First-principles data

| Formula | Symmetry | Method | Result |
|---|---|---|---|
| AlCu₂Pd₈ | C2/m | r²SCAN | mean Bader charge on palladium atoms -0.30 e; mean Bader charge on copper atoms 0.26 e; mean Bader charge on aluminum atoms 1.85 e |
| Cu₄SrBa | Immm | r²SCAN | mean Bader charge on barium atoms 1.16 e; mean Bader charge on strontium atoms 1.35 e; mean Bader charge on copper atoms -0.63 e |
| Ga₂Ir₂CoMnTi₂ | P4̄m2 | r²SCAN | mean Bader charge on titanium atoms 1.43 e; mean Bader charge on manganese atoms 0.39 e; mean Bader charge on cobalt atoms -0.14 e; mean Bader charge on iridium atoms -1.80 e; mean Bader charge on gallium atoms 0.25 e |
| AlPbCsSe₃ | Cmcm | r2SCAN+rVV10 | mean Bader charge on cesium atoms 0.81 e; mean Bader charge on lead atoms 0.96 e; mean Bader charge on aluminum atoms 2.17 e; mean Bader charge on selenium atoms -1.31 e |
| PdCoP | P4/nmm | r²SCAN | mean Bader charge on cobalt atoms 0.17 e; mean Bader charge on palladium atoms 0.06 e; mean Bader charge on phosphorus atoms -0.22 e |
| RhVB₃ | Cmcm | r²SCAN | mean Bader charge on vanadium atoms 1.34 e; mean Bader charge on rhodium atoms -0.10 e; mean Bader charge on boron atoms -0.41 e |
| Y3Pd4Si4 | Immm | r²SCAN | mean Bader charge on yttrium atoms 1.71 e; mean Bader charge on palladium atoms -0.83 e; mean Bader charge on silicon atoms -0.45 e |
| GaZn₂Y₅ | I4/mcm | r²SCAN | mean Bader charge on yttrium atoms 1.30 e; mean Bader charge on zinc atoms -1.88 e; mean Bader charge on gallium atoms -2.67 e |